DFT results

| Compound | System | Functional | Remark | Adsorption energy of the reactant in the initial state, negative when bound [eV] | ΔE_rxn (separated reactants → separated products) [eV] | Reaction energy before product desorption, relative to the separated reactants [eV] | Product desorption energy [eV] |
|---|---|---|---|---|---|---|---|
| β-ZrF₄ (100) surface | ligand transfer F* + Si(CH3)3(NMe2) → NMe2* + SiF(CH3)3, which hands NMe2 to a top Zr atom (originally bonded to 6 F), 1.54 nm² cell | r²SCAN+rVV10 | not checked against measurements | -1.75 | -0.39 | -1.21 | 0.82 |